Computed values

## Zn3Al2Ge3N8 (No. 6), -2.4% [100] uniaxial strain
MACE-MPA-0 (machine-learned potential) results
volume: 12.2 Å³/atom

## InAl3PAs3 (Pm)
DFT (LDA) results
hole mass (harmonic mean over directions): 0.221 m_e

## Ba2Pd4PSi3 (No. 99)
PET-OMat-S (machine-learned potential) results
elastic constant C44: 54.41 GPa

## MgZn2Se3 (No. 156), in the MgZn2S3 lattice
DFT-PBEsol results
mean electronic relative permittivity: 6.320
long-wavelength refractive index (mean over directions): 2.514